TiNi5Pb2 (I4/mmm), (001) surface by r2SCAN → adsorption energy of whole H2S in r2SCAN -0.12 eV
Pd₃₀Rh₆Te₂₃ (001) (P1) by r2SCAN → adsorption energy of whole H2S in r2SCAN -0.89 eV
Pd₂AuAs₆ (010) (Pca2₁) by r2SCAN → adsorption energy of whole H2S in r2SCAN -0.14 eV
ordered PdSb₀.₅AsP₀.₅ (010) (Pca2₁) by r2SCAN → adsorption energy of whole H2S in r2SCAN -0.15 eV
Mg₅RhPd₅Pb (001) (P4/nmm) by r2SCAN → adsorption energy of whole H2S in r2SCAN -0.16 eV
MnPd₆Pb (0001) (R3̄m) by r2SCAN → adsorption energy of whole H2S in r2SCAN -0.44 eV
TaNi₄Pb (001) (P4/nmm) by r2SCAN → adsorption energy of whole H2S in r2SCAN -0.12 eV
spinel LiTi₂O₄ (100) (Fd3̄m) by r2SCAN → adsorption energy of whole H2S in r2SCAN -0.55 eV
Co5Ni2 (C2/m), (112) surface by r2SCAN → adsorption energy of whole H2S in r2SCAN -0.66 eV